Task: estimate the r2SCAN meta-GGA result for CoIn4 (Im-3m).
Answer: C_abs/V of a small sphere in water (400–700 nm) 14 μm²/μm³ and C_abs/V of a small sphere in water (700–1350 nm) 6.2 μm²/μm³

Task: estimate the r2SCAN meta-GGA result for Ni3Al2B2 (Cmmm).
Answer: C_abs/V of a small sphere in water (400–700 nm) 17 μm²/μm³ and C_abs/V of a small sphere in water (700–1350 nm) 8.2 μm²/μm³

Task: estimate the r2SCAN meta-GGA result for ScMgPt5Si2 (P4/mmm).
Answer: C_abs/V of a small sphere in water (400–700 nm) 17 μm²/μm³ and C_abs/V of a small sphere in water (700–1350 nm) 3.2 μm²/μm³

Task: estimate the r2SCAN meta-GGA result for Sr2CaSn5 (Cmcm).
Answer: C_abs/V of a small sphere in water (400–700 nm) 14 μm²/μm³ and C_abs/V of a small sphere in water (700–1350 nm) 4.4 μm²/μm³

Task: estimate the r2SCAN meta-GGA result for CrIrAl2 (Fm-3m).
Answer: C_abs/V of a small sphere in water (400–700 nm) 14 μm²/μm³ and C_abs/V of a small sphere in water (700–1350 nm) 7.6 μm²/μm³

Task: estimate the r2SCAN meta-GGA result for TaV2Ga (P4/mmm).
Answer: C_abs/V of a small sphere in water (400–700 nm) 11 μm²/μm³ and C_abs/V of a small sphere in water (700–1350 nm) 3.3 μm²/μm³

Task: estimate the r2SCAN meta-GGA result for Zr4Ni2N (Fd-3m).
Answer: C_abs/V of a small sphere in water (400–700 nm) 12 μm²/μm³ and C_abs/V of a small sphere in water (700–1350 nm) 5.6 μm²/μm³

Q: What does r2SCAN meta-GGA give for fcc indium?
A: The C_abs/V of a small sphere in water (400–700 nm) is 3.6 μm²/μm³ and the C_abs/V of a small sphere in water (700–1350 nm) is 1.2 μm²/μm³.

Task: estimate the r2SCAN meta-GGA result for Zr3IrPtAuZn3 (P-6).
Answer: C_abs/V of a small sphere in water (400–700 nm) 14 μm²/μm³ and C_abs/V of a small sphere in water (700–1350 nm) 5.7 μm²/μm³

Q: What does r2SCAN meta-GGA give for YSc2Zn (Immm)?
A: The C_abs/V of a small sphere in water (400–700 nm) is 20 μm²/μm³ and the C_abs/V of a small sphere in water (700–1350 nm) is 6.9 μm²/μm³.

Q: What does r2SCAN meta-GGA give for Pd12Bi3Te (P4/mmm)?
A: The C_abs/V of a small sphere in water (400–700 nm) is 14 μm²/μm³ and the C_abs/V of a small sphere in water (700–1350 nm) is 4.1 μm²/μm³.

Task: estimate the r2SCAN meta-GGA result for BaPtGa6 (P4/mmm).
Answer: C_abs/V of a small sphere in water (400–700 nm) 15 μm²/μm³ and C_abs/V of a small sphere in water (700–1350 nm) 5.4 μm²/μm³